Relaxed structures from a DFT study of Be on Ga's site next to a vacancy of As in GaAs (F-43m)

They can include metastable forms and reference structures, such as a clean host or a free molecule. Learned potentials proposed many of the starting structures, and made any amorphous part.

A periodic cell (As107BeGa107, charge +1, net moment 1 μB), relaxed in HSE06:
215
Lattice="0 0 -17.0037 17.0042 0 0 0 -17.0043 0" pbc="T T T"
Ga 11.332 -16.99 -16.993
Ga 2.788 -14.19 -16.989
Ga 5.66 -11.349 -17
Ga 11.343 -11.34 -17
Ga 16.999 -11.34 -16.998
Ga 2.841 -8.519 -16.994
Ga 8.511 -8.509 -16.997
Ga 5.696 -5.692 -16.989
Ga 11.347 -5.654 -17
Ga 8.512 -2.831 -17
Ga 14.176 -2.761 -16.979
Ga 3.08 -3.049 -16.787
Be 16.715 -16.704 -16.713
As 1.334 -15.65 -15.66
As 15.66 -1.327 -15.662
As 7.084 -15.582 -15.586
As 12.757 -15.58 -15.584
As 4.233 -12.769 -15.593
As 9.919 -12.751 -15.585
As 15.584 -12.755 -15.584
As 1.415 -9.923 -15.583
As 7.081 -9.924 -15.588
As 12.755 -9.915 -15.586
As 4.251 -7.086 -15.585
As 9.926 -7.078 -15.589
As 15.588 -7.078 -15.587
As 1.378 -4.244 -15.572
As 7.09 -4.247 -15.585
As 12.772 -4.23 -15.593
As 4.265 -1.361 -15.56
As 9.92 -1.413 -15.583
Ga 2.762 -16.971 -14.173
Ga 8.504 -16.999 -14.171
Ga 0.01 -14.182 -14.185
Ga 5.66 -14.167 -14.172
Ga 11.338 -14.167 -14.169
Ga 2.834 -11.343 -14.169
Ga 8.502 -11.336 -14.167
Ga 14.171 -11.336 -14.169
Ga 0.001 -8.503 -14.172
Ga 5.673 -8.507 -14.165
Ga 11.339 -8.499 -14.168
Ga 2.843 -5.677 -14.154
Ga 8.509 -5.67 -14.165
Ga 14.172 -5.656 -14.171
Ga 5.684 -2.839 -14.15
Ga 11.343 -2.828 -14.17
Ga 16.976 -2.76 -14.174
Ga 14.186 -0.003 -14.185
As 4.233 -15.588 -12.769
As 9.918 -15.583 -12.753
As 15.584 -15.58 -12.757
As 1.414 -12.758 -12.759
As 7.081 -12.754 -12.754
As 12.752 -12.748 -12.752
As 4.25 -9.922 -12.755
As 9.92 -9.917 -12.753
As 15.587 -9.915 -12.754
As 1.412 -7.084 -12.751
As 7.088 -7.085 -12.754
As 12.757 -7.078 -12.756
As 9.925 -4.247 -12.756
As 15.593 -4.23 -12.771
As 12.762 -1.41 -12.762
As 4.251 -4.247 -12.748
As 1.412 -1.409 -12.736
As 7.089 -1.408 -12.747
Ga 5.656 -16.998 -11.343
Ga 11.342 -16.998 -11.342
Ga 16.993 -16.99 -11.331
Ga 2.832 -14.167 -11.339
Ga 8.5 -14.168 -11.335
Ga 14.169 -14.166 -11.337
Ga 5.668 -11.337 -11.334
Ga 11.336 -11.334 -11.334
Ga 17.002 -11.339 -11.342
Ga 2.837 -8.506 -11.336
Ga 8.505 -8.503 -11.334
Ga 14.17 -8.499 -11.337
Ga 5.674 -5.672 -11.334
Ga 11.338 -5.667 -11.336
Ga 17.002 -5.654 -11.344
Ga 2.834 -2.83 -11.329
Ga 8.508 -2.834 -11.336
Ga 14.17 -2.828 -11.341
As 1.415 -15.581 -9.919
As 7.079 -15.587 -9.921
As 12.752 -15.582 -9.919
As 4.249 -12.754 -9.919
As 9.918 -12.752 -9.918
As 15.585 -12.749 -9.919
As 1.417 -9.924 -9.921
As 7.086 -9.919 -9.919
As 12.754 -9.916 -9.919
As 4.253 -7.087 -9.921
As 9.921 -7.084 -9.92
As 15.59 -7.078 -9.925
As 7.089 -4.25 -9.922
As 1.416 -4.249 -9.92
As 12.756 -4.247 -9.923
As 4.252 -1.414 -9.919
As 9.923 -1.412 -9.923
As 15.583 -1.413 -9.92
Ga 2.835 -16.997 -8.508
Ga 8.504 -17 -8.503
Ga 14.17 -16.998 -8.505
Ga -0.001 -14.164 -8.503
Ga 5.666 -14.169 -8.501
Ga 11.335 -14.168 -8.499
Ga 2.832 -11.342 -8.498
Ga 8.502 -11.336 -8.501
Ga 14.169 -11.335 -8.5
Ga 5.669 -8.505 -8.502
Ga 11.336 -8.503 -8.503
Ga 17 -8.508 -8.508
Ga 2.835 -5.67 -8.51
Ga 8.505 -5.669 -8.503
Ga 14.168 -5.668 -8.506
Ga 5.675 -2.831 -8.509
Ga 11.337 -2.833 -8.506
Ga 17.001 -2.83 -8.51
As 4.246 -15.587 -7.081
As 9.921 -15.587 -7.079
As 15.584 -15.58 -7.086
As 1.415 -12.76 -7.075
As 7.084 -12.754 -7.084
As 12.754 -12.753 -7.081
As 4.251 -9.923 -7.084
As 9.92 -9.919 -7.085
As 15.59 -9.923 -7.08
As 1.424 -7.092 -7.093
As 7.087 -7.087 -7.086
As 12.755 -7.084 -7.087
As 4.258 -4.256 -7.097
As 9.923 -4.25 -7.087
As 15.587 -4.245 -7.087
As 1.416 -1.413 -7.096
As 7.086 -1.417 -7.086
As 12.748 -1.406 -7.089
Ga 0.018 -16.985 -5.686
Ga 5.671 -16.995 -5.671
Ga 11.344 -16.997 -5.656
Ga 2.832 -14.181 -5.652
Ga 8.501 -14.168 -5.666
Ga 14.172 -14.166 -5.659
Ga 5.667 -11.342 -5.666
Ga 11.336 -11.336 -5.667
Ga 17.001 -11.348 -5.659
Ga 2.834 -8.511 -5.668
Ga 8.503 -8.505 -5.668
Ga 14.167 -8.505 -5.67
Ga 5.673 -5.668 -5.672
Ga 11.337 -5.671 -5.671
Ga 16.992 -5.688 -5.692
Ga 2.855 -2.817 -5.703
Ga 8.509 -2.831 -5.673
Ga 14.153 -2.836 -5.682
As 1.417 -9.924 -4.251
As 7.085 -9.923 -4.251
As 4.257 -7.09 -4.256
As 9.922 -7.086 -4.252
As 1.463 -4.269 -4.281
As 7.095 -4.255 -4.257
As 4.248 -1.427 -4.25
As 9.92 -1.413 -4.252
As 15.562 -1.36 -4.264
As 1.402 -15.602 -4.219
As 7.081 -15.587 -4.246
As 12.769 -15.587 -4.234
As 4.246 -12.757 -4.245
As 9.919 -12.753 -4.249
As 15.593 -12.768 -4.232
As 12.755 -9.921 -4.249
As 15.588 -7.084 -4.249
As 12.751 -4.245 -4.249
Ga 16.817 -3.017 -3.06
Ga 5.702 -2.814 -2.854
Ga 8.51 -16.996 -2.835
Ga 14.175 -16.97 -2.763
Ga 5.65 -14.184 -2.832
Ga 11.34 -14.167 -2.831
Ga 16.987 -14.19 -2.787
Ga 2.83 -11.34 -2.829
Ga 8.499 -11.342 -2.831
Ga 14.17 -11.342 -2.832
Ga 5.67 -8.511 -2.832
Ga 11.339 -8.504 -2.835
Ga 16.996 -8.518 -2.839
Ga 2.827 -5.71 -2.827
Ga 8.511 -5.669 -2.834
Ga 14.163 -5.669 -2.841
Ga 11.331 -2.83 -2.833
Ga 2.81 -0.048 -2.82
As 4.285 -4.274 -1.462
As 4.212 -15.608 -1.406
As 9.919 -15.581 -1.415
As 1.412 -12.751 -1.413
As 7.074 -12.762 -1.416
As 12.759 -12.758 -1.413
As 4.252 -9.925 -1.416
As 9.923 -9.924 -1.415
As 15.584 -9.922 -1.415
As 1.417 -7.11 -1.416
As 7.095 -7.094 -1.422
As 12.756 -7.08 -1.412
As 9.921 -4.249 -1.416
As 15.584 -4.234 -1.38
As 7.097 -1.414 -1.416
As 12.737 -1.409 -1.413
As 15.658 -15.651 -1.332
Ga 5.685 -16.987 -0.022
Ga 8.503 -14.166 0.001
Ga 14.185 -14.181 -0.009
Ga 14.173 -8.503 0.001
Ga 0.013 -5.693 -0.013

A periodic cell (As107BeGa107, charge +2), relaxed in HSE06:
215
Lattice="0 0 -17.0037 17.0042 0 0 0 -17.0043 0" pbc="T T T"
Ga 2.844 -14.246 -16.971
Ga 8.482 -14.164 -16.99
Ga 5.662 -11.347 -16.996
Ga 11.3 -11.3 -16.985
Ga 2.837 -8.498 -16.999
Ga 8.494 -8.494 -16.995
Ga 14.164 -8.482 -16.989
Ga 0.016 -5.675 -16.988
Ga 5.663 -5.663 -16.998
Ga 11.347 -5.662 -16.996
Ga 8.498 -2.837 -16.999
Ga 14.246 -2.844 -16.97
Ga 5.675 -0.015 -16.989
Ga 13.865 -13.865 -16.689
Be 0.326 -0.327 -16.678
As 1.351 -15.671 -15.653
As 15.671 -1.351 -15.653
As 7.083 -15.59 -15.579
As 4.238 -12.771 -15.588
As 9.914 -12.754 -15.582
As 1.422 -9.92 -15.582
As 7.08 -9.923 -15.586
As 12.754 -9.914 -15.582
As 4.252 -7.085 -15.583
As 9.923 -7.08 -15.586
As 15.591 -7.082 -15.579
As 7.085 -4.252 -15.583
As 1.422 -4.248 -15.582
As 12.771 -4.238 -15.588
As 4.248 -1.422 -15.582
As 9.921 -1.422 -15.582
As 12.737 -15.64 -15.548
As 15.64 -12.737 -15.548
Ga 2.826 -16.999 -14.177
Ga 0.034 -14.246 -14.16
Ga 5.665 -14.174 -14.163
Ga 2.837 -11.346 -14.167
Ga 8.495 -11.331 -14.161
Ga 0.005 -8.498 -14.167
Ga 5.668 -8.503 -14.166
Ga 11.331 -8.495 -14.161
Ga 2.838 -5.667 -14.166
Ga 8.503 -5.668 -14.166
Ga 14.174 -5.665 -14.163
Ga 5.667 -2.838 -14.166
Ga 11.346 -2.837 -14.167
Ga 17 -2.826 -14.177
Ga 8.498 -0.005 -14.167
Ga 14.246 -0.033 -14.16
Ga 11.309 -14.162 -14.136
Ga 14.162 -11.309 -14.136
As 4.246 -15.592 -12.758
As 1.416 -12.771 -12.766
As 7.082 -12.755 -12.753
As 4.249 -9.923 -12.755
As 9.917 -9.917 -12.752
As 1.421 -7.085 -12.752
As 7.085 -7.085 -12.752
As 12.754 -7.082 -12.753
As 4.254 -4.254 -12.75
As 9.923 -4.249 -12.755
As 15.592 -4.246 -12.757
As 1.422 -1.422 -12.756
As 7.085 -1.421 -12.752
As 12.771 -1.416 -12.766
As 9.91 -15.598 -12.742
As 15.593 -15.593 -12.73
As 12.754 -12.754 -12.745
As 15.598 -9.911 -12.742
Ga 2.841 -14.174 -11.339
Ga 8.496 -14.168 -11.331
Ga 14.171 -14.171 -11.328
Ga 0.008 -11.347 -11.342
Ga 5.669 -11.335 -11.335
Ga 11.33 -11.33 -11.332
Ga 2.838 -8.503 -11.336
Ga 8.5 -8.5 -11.334
Ga 14.168 -8.495 -11.332
Ga 0.006 -5.663 -11.341
Ga 5.67 -5.67 -11.334
Ga 11.335 -5.669 -11.336
Ga 2.838 -2.838 -11.337
Ga 8.503 -2.838 -11.336
Ga 14.174 -2.841 -11.339
Ga 0.015 -0.016 -11.329
Ga 5.663 -0.006 -11.341
Ga 11.347 -0.008 -11.342
As 1.425 -15.59 -9.922
As 7.08 -15.592 -9.924
As 12.751 -15.589 -9.922
As 4.252 -12.755 -9.922
As 9.916 -12.752 -9.92
As 15.589 -12.751 -9.922
As 1.418 -9.923 -9.924
As 7.085 -9.919 -9.92
As 12.752 -9.916 -9.92
As 4.252 -7.085 -9.919
As 9.919 -7.084 -9.92
As 15.591 -7.08 -9.924
As 1.421 -4.252 -9.919
As 7.085 -4.252 -9.919
As 12.754 -4.252 -9.922
As 4.252 -1.421 -9.919
As 9.923 -1.418 -9.924
As 15.59 -1.425 -9.922
Ga 0.015 -14.164 -8.522
Ga 5.673 -14.168 -8.509
Ga 11.333 -14.172 -8.511
Ga 2.843 -11.331 -8.509
Ga 8.501 -11.334 -8.503
Ga 14.171 -11.333 -8.511
Ga 0.009 -8.494 -8.511
Ga 5.67 -8.5 -8.504
Ga 11.334 -8.501 -8.503
Ga 2.838 -5.668 -8.501
Ga 8.5 -5.67 -8.504
Ga 14.168 -5.673 -8.509
Ga 0.005 -2.837 -8.507
Ga 5.668 -2.838 -8.501
Ga 11.331 -2.843 -8.509
Ga 2.837 -0.005 -8.506
Ga 8.494 -0.009 -8.51
Ga 14.164 -0.014 -8.522
As 4.262 -15.598 -7.094
As 9.906 -15.581 -7.098
As 15.589 -15.589 -7.12
As 1.422 -12.754 -7.09
As 7.084 -12.752 -7.088
As 12.749 -12.748 -7.092
As 4.252 -9.917 -7.087
As 9.918 -9.918 -7.086
As 15.581 -9.906 -7.099
As 1.418 -7.08 -7.081
As 7.085 -7.084 -7.085
As 12.752 -7.084 -7.088
As 9.917 -4.252 -7.087
As 15.598 -4.262 -7.094
As 4.249 -4.249 -7.081
As 1.422 -1.422 -7.084
As 7.08 -1.418 -7.081
As 12.754 -1.422 -7.09
Ga 16.993 -16.993 -5.712
Ga 2.867 -14.162 -5.695
Ga 8.493 -14.171 -5.671
Ga 14.182 -14.182 -5.724
Ga 0.019 -11.3 -5.704
Ga 5.672 -11.33 -5.674
Ga 11.333 -11.333 -5.671
Ga 2.843 -8.495 -5.673
Ga 8.501 -8.501 -5.67
Ga 14.172 -8.493 -5.671
Ga 0.008 -5.662 -5.657
Ga 5.669 -5.669 -5.67
Ga 11.331 -5.672 -5.674
Ga 14.162 -2.868 -5.695
Ga 2.837 -2.837 -5.658
Ga 8.496 -2.842 -5.673
Ga 5.662 -0.007 -5.657
Ga 11.301 -0.019 -5.704
As 1.456 -15.64 -4.267
As 7.082 -15.589 -4.253
As 12.724 -15.547 -4.28
As 4.259 -12.754 -4.251
As 9.912 -12.748 -4.256
As 15.548 -12.724 -4.281
As 1.421 -9.914 -4.25
As 7.084 -9.916 -4.252
As 12.748 -9.912 -4.256
As 9.916 -7.084 -4.252
As 15.589 -7.082 -4.253
As 12.754 -4.259 -4.25
As 15.64 -1.456 -4.267
As 4.252 -7.082 -4.25
As 7.082 -4.252 -4.25
As 1.416 -4.238 -4.233
As 4.238 -1.416 -4.233
As 9.915 -1.422 -4.25
Ga 0.315 -13.866 -3.139
Ga 13.866 -0.315 -3.138
Ga 5.676 -14.171 -2.834
Ga 11.28 -14.182 -2.823
Ga 2.867 -11.309 -2.843
Ga 8.493 -11.333 -2.833
Ga 14.182 -11.279 -2.823
Ga 0.014 -8.482 -2.841
Ga 5.673 -8.495 -2.836
Ga 11.333 -8.493 -2.833
Ga 2.84 -5.665 -2.83
Ga 8.496 -5.673 -2.836
Ga 14.171 -5.676 -2.833
Ga 11.31 -2.868 -2.842
Ga 0.033 -2.844 -2.758
Ga 5.665 -2.841 -2.831
Ga 2.843 -0.033 -2.758
Ga 8.482 -0.014 -2.841
As 12.724 -12.723 -1.457
As 4.274 -15.593 -1.411
As 9.884 -15.589 -1.415
As 7.082 -12.751 -1.416
As 1.456 -12.737 -1.364
As 4.262 -9.911 -1.407
As 9.906 -9.906 -1.424
As 15.589 -9.884 -1.415
As 1.425 -7.082 -1.414
As 7.08 -7.08 -1.413
As 12.751 -7.082 -1.415
As 9.91 -4.262 -1.407
As 15.593 -4.274 -1.411
As 4.246 -4.246 -1.412
As 12.738 -1.456 -1.364
As 7.083 -1.425 -1.414
As 1.351 -1.351 -1.333
Ga 11.292 -16.993 -0.011
Ga 16.993 -11.292 -0.011
Ga 2.826 -2.826 -0.005

A periodic cell (As107BeGa107, charge +1, net moment 1 μB), relaxed in HSE06:
215
Lattice="0 0 -17.0037 17.0042 0 0 0 -17.0043 0" pbc="T T T"
Ga 2.824 -14.236 -16.977
Ga 8.492 -14.169 -16.998
Ga 5.658 -11.348 -17
Ga 11.319 -11.318 -16.993
Ga 2.835 -8.501 -17.002
Ga 8.497 -8.496 -17
Ga 14.169 -8.492 -16.998
Ga 0.011 -5.67 -16.993
Ga 5.663 -5.663 -17
Ga 11.349 -5.658 -17
Ga 8.502 -2.834 -17.002
Ga 14.237 -2.824 -16.977
Ga 5.671 -0.011 -16.993
Ga 14.049 -14.048 -16.916
Be 0.296 -0.296 -16.708
As 1.351 -15.675 -15.654
As 15.675 -1.35 -15.653
As 7.084 -15.589 -15.584
As 12.771 -15.623 -15.588
As 4.233 -12.772 -15.592
As 9.92 -12.757 -15.588
As 15.623 -12.771 -15.588
As 1.419 -9.921 -15.585
As 7.08 -9.925 -15.589
As 12.757 -9.92 -15.588
As 4.252 -7.087 -15.585
As 9.925 -7.08 -15.589
As 15.59 -7.084 -15.583
As 7.087 -4.251 -15.585
As 1.422 -4.249 -15.582
As 12.772 -4.233 -15.592
As 4.249 -1.422 -15.582
As 9.921 -1.419 -15.585
Ga 2.823 -16.998 -14.181
Ga 0.027 -14.236 -14.181
Ga 5.663 -14.174 -14.169
Ga 11.34 -14.167 -14.17
Ga 2.834 -11.346 -14.17
Ga 8.5 -11.336 -14.168
Ga 14.167 -11.34 -14.17
Ga 0.002 -8.501 -14.17
Ga 5.668 -8.505 -14.169
Ga 11.336 -8.499 -14.168
Ga 2.837 -5.669 -14.168
Ga 8.505 -5.668 -14.169
Ga 14.174 -5.663 -14.169
Ga 5.669 -2.836 -14.168
Ga 11.346 -2.834 -14.17
Ga 16.999 -2.822 -14.181
Ga 8.502 -0.002 -14.17
Ga 14.236 -0.026 -14.181
As 4.245 -15.591 -12.759
As 9.925 -15.591 -12.758
As 1.412 -12.772 -12.771
As 7.082 -12.755 -12.756
As 12.757 -12.757 -12.754
As 4.249 -9.923 -12.756
As 9.918 -9.918 -12.756
As 15.592 -9.924 -12.758
As 1.419 -7.087 -12.753
As 7.086 -7.085 -12.754
As 12.755 -7.082 -12.756
As 4.253 -4.253 -12.751
As 9.924 -4.248 -12.756
As 15.592 -4.245 -12.759
As 1.422 -1.422 -12.755
As 7.087 -1.418 -12.753
As 12.773 -1.412 -12.771
As 15.593 -15.593 -12.742
Ga 2.835 -14.174 -11.341
Ga 8.501 -14.171 -11.34
Ga 14.174 -14.173 -11.335
Ga 0.004 -11.348 -11.347
Ga 5.667 -11.337 -11.337
Ga 11.334 -11.334 -11.34
Ga 2.835 -8.505 -11.336
Ga 8.501 -8.501 -11.336
Ga 14.171 -8.501 -11.34
Ga 0.004 -5.663 -11.341
Ga 5.67 -5.669 -11.335
Ga 11.337 -5.667 -11.337
Ga 2.837 -2.836 -11.335
Ga 8.505 -2.835 -11.336
Ga 14.174 -2.834 -11.341
Ga 0.011 -0.011 -11.334
Ga 5.663 -0.004 -11.341
Ga 11.349 -0.004 -11.347
As 1.421 -15.589 -9.921
As 7.08 -15.589 -9.924
As 12.753 -15.588 -9.923
As 4.248 -12.755 -9.922
As 9.916 -12.752 -9.925
As 15.588 -12.753 -9.922
As 1.415 -9.925 -9.924
As 7.083 -9.918 -9.921
As 12.752 -9.916 -9.925
As 4.25 -7.085 -9.919
As 9.919 -7.083 -9.921
As 15.589 -7.08 -9.924
As 1.419 -4.251 -9.917
As 7.086 -4.25 -9.919
As 12.755 -4.248 -9.922
As 4.251 -1.418 -9.917
As 9.925 -1.414 -9.924
As 15.59 -1.42 -9.921
Ga 0.006 -14.168 -8.513
Ga 5.664 -14.17 -8.503
Ga 11.332 -14.17 -8.512
Ga 2.836 -11.336 -8.505
Ga 8.499 -11.335 -8.505
Ga 14.171 -11.332 -8.512
Ga 0.004 -8.496 -8.508
Ga 5.668 -8.501 -8.503
Ga 11.335 -8.499 -8.505
Ga 2.835 -5.668 -8.5
Ga 8.501 -5.668 -8.503
Ga 14.171 -5.664 -8.503
Ga 0.002 -2.834 -8.503
Ga 5.668 -2.835 -8.5
Ga 11.336 -2.836 -8.505
Ga 2.834 -0.002 -8.503
Ga 8.497 -0.004 -8.508
Ga 14.169 -0.006 -8.513
As 4.246 -15.591 -7.08
As 9.912 -15.581 -7.093
As 15.588 -15.587 -7.1
As 1.416 -12.757 -7.084
As 7.08 -12.752 -7.088
As 12.745 -12.745 -7.097
As 4.248 -9.918 -7.086
As 9.915 -9.915 -7.089
As 15.581 -9.911 -7.093
As 1.415 -7.08 -7.079
As 7.083 -7.083 -7.086
As 12.752 -7.079 -7.088
As 4.248 -4.248 -7.081
As 9.918 -4.248 -7.086
As 15.592 -4.246 -7.08
As 1.419 -1.418 -7.082
As 7.08 -1.414 -7.079
As 12.757 -1.416 -7.084
Ga 16.999 -16.999 -5.687
Ga 2.835 -14.166 -5.664
Ga 8.493 -14.17 -5.672
Ga 14.169 -14.168 -5.707
Ga 0.011 -11.317 -5.687
Ga 5.665 -11.334 -5.671
Ga 11.331 -11.331 -5.673
Ga 2.836 -8.499 -5.668
Ga 8.499 -8.499 -5.669
Ga 14.171 -8.492 -5.672
Ga 0.004 -5.657 -5.656
Ga 5.667 -5.667 -5.667
Ga 11.334 -5.664 -5.671
Ga 2.834 -2.834 -5.658
Ga 8.499 -2.836 -5.669
Ga 14.167 -2.835 -5.665
Ga 5.658 -0.004 -5.656
Ga 11.318 -0.011 -5.687
As 7.082 -15.588 -4.251
As 12.732 -15.548 -4.273
As 9.907 -12.745 -4.26
As 15.549 -12.731 -4.272
As 7.08 -9.916 -4.253
As 12.745 -9.907 -4.26
As 9.916 -7.08 -4.253
As 15.588 -7.082 -4.251
As 1.417 -15.624 -4.234
As 4.25 -12.757 -4.247
As 1.416 -9.92 -4.248
As 4.248 -7.082 -4.249
As 12.757 -4.25 -4.247
As 1.412 -4.233 -4.232
As 7.082 -4.248 -4.249
As 4.233 -1.412 -4.232
As 9.92 -1.416 -4.248
As 15.624 -1.417 -4.234
Ga 0.097 -14.04 -2.962
Ga 14.038 -0.098 -2.964
Ga 5.67 -14.173 -2.831
Ga 11.297 -14.167 -2.835
Ga 2.835 -11.339 -2.838
Ga 8.493 -11.332 -2.834
Ga 14.168 -11.297 -2.836
Ga 0.006 -8.491 -2.836
Ga 5.664 -8.501 -2.834
Ga 11.332 -8.492 -2.834
Ga 2.835 -5.663 -2.83
Ga 8.501 -5.664 -2.834
Ga 14.173 -5.67 -2.831
Ga 0.027 -2.824 -2.768
Ga 5.663 -2.834 -2.831
Ga 11.339 -2.835 -2.838
Ga 2.824 -0.026 -2.768
Ga 8.492 -0.005 -2.836
As 12.733 -12.732 -1.455
As 4.263 -15.593 -1.411
As 9.904 -15.587 -1.417
As 1.419 -12.769 -1.38
As 7.082 -12.753 -1.417
As 4.247 -9.924 -1.413
As 9.912 -9.912 -1.423
As 15.588 -9.904 -1.417
As 1.421 -7.084 -1.415
As 7.08 -7.08 -1.415
As 12.753 -7.082 -1.417
As 15.593 -4.263 -1.411
As 4.245 -4.245 -1.413
As 9.924 -4.247 -1.413
As 7.084 -1.42 -1.415
As 12.769 -1.418 -1.38
As 1.351 -1.35 -1.329
Ga 11.317 -16.999 -0.004
Ga 16.999 -11.317 -0.004
Ga 2.823 -2.822 -0.006
